Computed values

According to BEEF-vdW, orthorhombic Rb₄AuBr₃ (Cmmm, orthorhombic) (remark: doubtful) has a hole mass (harmonic mean over directions) of 3.336 m_e.

At the DFT-r2SCAN level, wurtzite AlN (P6₃mc, hexagonal) shows a calculated smallest direct gap of 4.936 eV. When it is measured, the band gap is 6.2 eV (2H, 300 K).

At the DFT-HSE06 level, hexagonal YScB₄ (P6/mmm, hexagonal) shows a lowest optical phonon at the zone centre (negative if imaginary) of 219.8 cm⁻¹.

According to DFT-HSE06, Mn2CrSn (F-43m) has a volume of 19.0 Å³/atom.

At the DFT-r2SCAN level, tetragonal WO₃ (P4/nmm, tetragonal) (-2.4% isotropic strain within the (100) plane) shows a calculated band gap of 0.91 eV. As measured, unstrained WO3 (monoclinic, P21/c) has a band gap of 2.8 eV.

According to DFT-r2SCAN, Ag4LiI5 (R-3m) has a formation energy of -0.61 eV/atom.

According to DFT (LDA), CsKCd2SPo2 (Cm) has a formation energy of -0.73 eV/atom.

At the DFT-HSE06 level, trigonal Ta₂V₃C₂N₃ (P3m1, trigonal) (remark: doubtful: it includes the strain energy of another functional's geometry) shows a formation energy of -0.80 eV/atom.